First-principles data

crystal & case & theory & remark & result \\
\hline
amorphous indium zinc oxide (2:1 In:Zn) with one O replaced by F & at an O site originally bonded to In at 2.11 Å, In at 2.14 Å, In at 2.16 Å, Zn at 2.39 Å, Fermi level at the conduction band minimum, against ½F2 and ½O2 & r2SCAN & a learned potential made the glass; not checked against measurements; one site in one model & E^f (q = +1) -2.23 eV \\
atomic Si adsorbed on Si-terminated tetragonal MoSi2(112) & - & RPBE//rev-vdW-DF2 & the same calculation in rev-vdW-DF2 missed its lab check & E_f (vs. SiH4(g), H2(g)) 0.02 eV \\
(CH3)3CN on the Si-terminated (110) surface of Mo5Si3 & - & RPBE//rev-vdW-DF2 & the same calculation in rev-vdW-DF2 missed its lab check & formation energy relative to CH4(g), NH3(g) and H2(g) 3.43 eV \\
near-interface V_O at the 4H-SiC(11-20)/SiO2 interface & 3.9 Å into the amorphous SiO2 from interface 1, at a site bonded to 2 Si, Fermi level at the VBM of 4H-SiC, against O2 molecules & HISS & one site in one model; not converged with the cell's size; not checked against measurements & defect formation energy E_f for q = +2 6.11 eV \\
interstitial H near the a-HfO2/a-InGaZnO4 interface & 3.7 Å into the amorphous HfO2 from interface 2, bonded to 1 O at charge +1, bonded to 2 Hf at charge -1, Fermi level at the VBM of amorphous InGaZnO4, against H2 molecules & HISS & one site in one model; not checked against measurements & defect formation energy E_f for q = +1 -3.87 eV \\
MoHCl3 on Mo(110) & - & r2SCAN+rVV10//rev-vdW-DF2 & the same calculation in rev-vdW-DF2 missed its lab check; some starts fell apart, so it may be short-lived & E_form (ref. Mo(s), HCl(g), H2(g)) -5.50 eV \\
interstitial F in amorphous In-Ga-Zn oxide (In:Ga:Zn = 10:1:1) & at a site where it rests at charge -1 as a fluoride ion, with F bonded to In at 2.03 Å, In at 2.08 Å, Fermi level at the conduction band minimum, against ½F2 & HSE06 & a learned potential made the glass; not checked against measurements; one site in one model & E^f (q = -1) -2.74 eV \\
BBB on the mixed aluminum/nickel-terminated NiAl (110) surface & - & RPBE//rev-vdW-DF2 & the same calculation in rev-vdW-DF2 missed its lab check & E_f (vs. BH3(g), H2(g)) -0.61 eV \\
single F-for-O substitution in amorphous-phase In2O3 & at an O site originally bonded to In at 2.09 Å, In at 2.14 Å, In at 2.21 Å, In at 2.27 Å, Fermi level at the conduction band minimum, against ½F2 and ½O2 & HSE06 (relaxed in HSE06) & a learned potential made the glass; not checked against measurements; one site in one model & E^f (q = +1) -1.51 eV \\
the W vacancy on bcc W(211) & in a larger cell of 165 sites, ideal cut & RPBE & not checked against measurements & formation energy with respect to the bulk 1.04 eV \\
Ru(cyclo[CCHCHCHCH]) adsorbed on Ru(0001) precovered with 3.9 O per nm² & 1.02 nm² cell & optB88-vdW//rev-vdW-DF2 & the same calculation in rev-vdW-DF2 missed its lab check on clean surfaces & E_form (ref. Ru(s), CH4(g), H2(g)) 6.43 eV; change in E_ads with respect to the pristine surface (positive = less strongly bound) 0.97 eV \\
ScCl2 adsorbed on Sc/Si-terminated ScSi(010) (axes c < a < b) & - & RPBE//rev-vdW-DF2 & the same calculation in rev-vdW-DF2 missed its lab check & E_form (ref. Sc(s), HCl(g), H2(g)) -4.49 eV \\
SiCl2CH3 on Cu(111) & - & optB88-vdW//rev-vdW-DF2 & the same calculation in rev-vdW-DF2 missed its lab check & formation energy w.r.t. CH4(g) + SiH4(g) + HCl(g) + H2(g) -2.26 eV \\
atomic Co adsorbed on Co/Si-terminated CoSi(100) precovered with 12.8 Si per nm² & 1.56 nm² cell & r2SCAN+rVV10//rev-vdW-DF2 & the same calculation in rev-vdW-DF2 missed its lab check on clean surfaces; the surface itself rearranges; the layer rearranges into a higher form than its reference, and a lower one may exist; the slab's lower magnetic state isn't used & formation energy against Co(s) 0.02 eV \\
Al(Me-amd)I adsorbed on Al-terminated θ-CuAl2(001) & Me-amd: N,N'-dimethylacetamidinate & rev-vdW-DF2 & this method missed its lab check & formation energy with Al(s), CH4(g), NH3(g), HI(g) and H2(g) as reference species 0.70 eV \\
tmm adsorbed on Al-terminated RuAl(100) & tmm: trimethylenemethane & r2SCAN+rVV10//rev-vdW-DF2 & the same calculation in rev-vdW-DF2 missed its lab check & E_f (vs. CH4(g), H2(g)) 3.14 eV \\
COH on the mixed nickel/silicon-terminated NiSi (111) surface & - & r2SCAN+rVV10//rev-vdW-DF2 & the same calculation in rev-vdW-DF2 missed its lab check & formation energy relative to CH4(g), H2O(g) and H2(g) 2.16 eV \\
Ta(CH3)2Cl2 adsorbed on Si-terminated TaSi2(10-12) & - & rev-vdW-DF2 & this method missed its lab check; the surface itself rearranges; some starts fell apart, so it may be short-lived & formation energy w.r.t. Ta(s) + CH4(g) + HCl(g) + H2(g) -1.26 eV \\
amorphous indium gallium oxide (3:1 In:Ga) with one O replaced by N & mean over sites, Fermi level at the conduction band minimum, against ½N2 and ½O2 & HSE06 & a learned potential made the glass; not checked against measurements, and a related check on crystals missed; a single hole may be bound too weakly & E^f (q = 0) 4.76 eV \\
Rh(CH3C(O)CHC(CH2)O)(C2H4)2 adsorbate on the Rh(211) slab & - & optB88-vdW//rev-vdW-DF2 & the same calculation in rev-vdW-DF2 missed its lab check & formation energy w.r.t. Rh(s) + CH4(g) + H2O(g) + H2(g) 6.40 eV \\
CNH2 adsorbed on Si-terminated C54-TiSi2(111) & - & optB88-vdW//rev-vdW-DF2 & the same calculation in rev-vdW-DF2 missed its lab check & formation energy relative to CH4(g), NH3(g) and H2(g) 1.81 eV \\
V_O near the a-SiO2/a-InGaZnO4 interface, model 2 & 3.4 Å into the amorphous InGaZnO4 from interface 2, at a site bonded to 1 Ga + 1 In + 1 Zn, Fermi level at the VBM of amorphous InGaZnO4, against O2 molecules & HSE06 & one site in one model; not checked against measurements & defect formation energy E_f for q = +1 1.96 eV; defect formation energy E_f for q = 0 4.01 eV \\
amorphous InGaZnO4 containing one interstitial O2 molecule & at a site beside a void where it rests at charge 0 as a triplet O2 molecule, with O bonded to no metal, and O bonded to Zn at 2.46 Å, Fermi level at the conduction band minimum, against O2 gas & HSE06 (relaxed in HSE06) & a learned potential made the glass; not checked against measurements, and a related check on crystals missed; without dispersion; one site in one model & E^f (q = 0) 1.29 eV; E^f (q = -1) 0.00 eV; E^f (q = -2) -0.32 eV \\
SiCl2N(CH3)2 adsorbed on Si-terminated IrSi(011) (axes b < a < c) & - & r2SCAN+rVV10//rev-vdW-DF2 & the same calculation in rev-vdW-DF2 missed its lab check & formation energy, gas references CH4, NH3, SiH4, HCl and H2 -2.89 eV \\
BO adsorbed on Si-terminated Mo3Si(110) & - & RPBE//rev-vdW-DF2 & the same calculation in rev-vdW-DF2 missed its lab check & formation energy relative to BH3(g), H2O(g) and H2(g) -1.39 eV \\
CHCCHCHC/γ-TiAl(110) (Al-terminated) & - & rev-vdW-DF2 & this method missed its lab check & E_f (vs. CH4(g), H2(g)) 5.12 eV \\
SiFI2(ads) on PtSi(011) (b < a < c setting) with outermost Si layer & - & RPBE//rev-vdW-DF2 & the same calculation in rev-vdW-DF2 missed its lab check & formation energy w.r.t. HF(g) + SiH4(g) + HI(g) + H2(g) -2.85 eV \\
F on O's site in amorphous Ga2O3 & at an O site originally bonded to Ga at 1.82 Å, Ga at 1.84 Å, Ga at 1.89 Å, Fermi level at the conduction band minimum, against ½F2 and ½O2 & r2SCAN & a learned potential made the glass; not checked against measurements; one site in one model; the ion has left its site, so it's more like an interstitial near a neutral vacancy & E^f (q = -1) 0.80 eV \\
interstitial H near the a-HfO2/a-Al2O3 interface & 2.3 Å into the amorphous HfO2 from interface 2, bonded to 1 O at charge +1, bonded to 2 Hf at charge -1, Fermi level at the VBM of amorphous HfO2, against H2 molecules & r2SCAN & one site in one model; its depth differs with its charge; not checked against measurements & defect formation energy E_f for q = -1 3.26 eV \\
atomic Al adsorbed on Ir(111) & - & RPBE//rev-vdW-DF2 & the same calculation in rev-vdW-DF2 missed its lab check & formation energy against Al(s) -0.91 eV \\
amorphous Ga-Zn-O (Ga:Zn = 1:1) containing one interstitial H2 molecule & mean over sites beside voids, Fermi level at the conduction band minimum, against H2 gas & HSE06 (relaxed in HSE06) & a learned potential made the glass; not checked against measurements & defect formation energy ΔEf (charge state 0, H2 not dissociated) 0.23 eV \\
AlHCp adsorbed on Al/Ir-terminated IrAl(110) & - & r2SCAN+rVV10//rev-vdW-DF2 & the same calculation in rev-vdW-DF2 missed its lab check & E_form (ref. Al(s), CH4(g), H2(g)) 3.44 eV \\